Pd5SnTe2, neutral Pd-on-Sn antisite in a sheet, 32-atom cell, from the pure elements by PBEsol (remark: doubtful) → formation enthalpy 2.27 eV
SrPt6Ga4 in P-6m2, neutral C interstitial, 33-atom cell, from the pure elements by r²SCAN → formation enthalpy 3.39 eV